DFT results

- TiBi4 (C2/c): r2SCAN DOS near EF (about ±0.2 eV) 0.606 states/eV per atom
- ScIn2Ga3N6 (P3m1), C substituting for N (next to 3 Ga and 1 Sc), 1 in 24: DD-RSH-CAM theoretical largest energy gap near the Fermi level 1.504 eV, theoretical ε(lowest unoccupied) − ε(highest occupied) 1.504 eV, net magnetic moment of the simulation cell (spin only) 1 μ_B, maximum site-projected spin moment 0.535 μ_B